Ba$_{4}$Ti$_{3}$O$_{10}$ [Fmm2, no. 42], Vac$_{\mathrm{O}}$, on the 8c site with fractional coordinates (0, 0.07, 0.52) / r2SCAN with HSE06 band edges (remark: further charges may be stable) / emission width at 300 K (hole capture at charge +1): 0.46 eV
RbTmS$_{2}$ [R$\bar{3}$m, no. 166], (10$\bar{1}$4)-oriented surface, outermost layer S, subsurface RbTm / r2SCAN+rVV10 / surface energy: 0.53 J/m2